Computed values

Q: What does r2SCAN give for an extra O atom in amorphous Ti42C17N41 (in one cell, at the highest saddle of the easiest endless path, with nearby atoms Ti 1.88, Ti 2.00, Ti 2.01 Å away) (remark: a learned potential made the glass; no mode is imaginary here, as the unstable one also moves the host)?
A: The ν_min of the three O modes (host fixed) is 241 cm⁻¹, the frozen-host O vibrational frequency ν_2 (second of three in ascending order) is 515 cm⁻¹ and the ν_max of the three O modes (host fixed) is 620 cm⁻¹.

Q: What does rev-vdW-DF2 give for the transition state for O penetration into the Ru(10-10) surface (10.1 oxygen adatoms per square nanometer (7 per cell), all left on the surface but the most weakly bound, which is between its best surface site and its best buried site no deeper than 2.15 Å) (remark: the saddle leads to a state with another adatom moved)?
A: The O vib. freq. (fixed host, lower of 2 modes ⊥ to path) is 529 cm⁻¹ and the upper transverse-mode frequency of oxygen in the rigid-lattice approximation is 713 cm⁻¹.